Simulation summary

Within HSE06 on r2SCAN geometries, an In atom (bonded to 5 O; 3.71 Å from the defect) at interstitial H (charge -1; as H on metal; nearest metals Zn at 1.7 Å, In at 1.9 Å, In at 3.1 Å, Zn at 3.2 Å and In at 3.2 Å) in amorphous In-Ga-Zn oxide (In:Ga:Zn = 4:1:1) (remark: such values missed their lab check, which had only other elements; a learned potential made the glass; usually not the lowest form at this charge) is found to have a ¹¹⁵In NMR quadrupolar coupling parameter C_Q of -247 MHz.
Within r²SCAN, a Ga atom (with a share of the trapped electrons; neighbours O at 1.83, 1.87 and 1.89 Å; nearest metal Ga at 2.32 Å; 4.73 Å from the defect) at an O vacancy holding one H (charge -1; as H on metal; the missing O was bonded to 3 Ga; nearest metals Ga at 1.8 Å, Ga at 1.8 Å, Ga at 2.5 Å, Ga at 3.4 Å and Ga at 3.7 Å) in a-Ga-Zn-O (cation ratio Ga:Zn = 5:1) (remark: a learned potential made the glass; metals trap two of the electrons) is found to have a defect-induced increase in the s-electron population of the atom's sphere of 0.12.